DFT results

crystal; space group; case; method; result
Ge1 Pd4 Si3; Pm; -; PBEsol; "density of states within about 0.4 eV of the Fermi level 0.267 states/eV per atom; energy of mixing from PdSi and PdGe in the Pnma structure 4.699 meV/atom"
B1 ScS(110); -; 3.6 Å thick film; PBE; work function 3.10 eV
Li4SrN2; I41/amd; -; PBEsol; volume 13.6 Å³ per atom
Si4 Ta1 Ti1; Amm2; neutral antisite Ta on the Si sublattice (Ta_Si) (site 3 of 4), vs. pure elements, 30 atoms/cell; MACE-MPA-0 (machine-learned potential); formation energy 1.75 eV
LaNi2Si; R-3m; -; rVV10; "density of states within about 0.2 eV of the Fermi level 0.704 states/eV per atom; mean Fermi velocity 4.237 10⁵ m/s"
C1 O1 Ti2; R3̄m; neutral N at an interstitial site (Nᵢ), vs. pure elements, 28 atoms/cell; PBEsol; formation energy 1.51 eV
Al1 As1 In1 P1; Pm; -; r2SCAN; "lattice constant a 7.085 Å; lattice constant b 4.085 Å; lattice constant c 10.02 Å"
Ga2 Se1 Te3 Tl2; Fmm2; -; SevenNet-l3i5 (machine-learned potential); volume 31.4 Å³ per atom